r²SCAN gives FeCoGaSi(110) surface (No. 216) (7.9 Å thin film) (remark: doubtful: the cells may be in different spin or electronic states, so their differences needn't come from the stated change) a density of electronic states g(E) within roughly 0.2 eV on either side of the Fermi level of 0.509 states/eV per atom.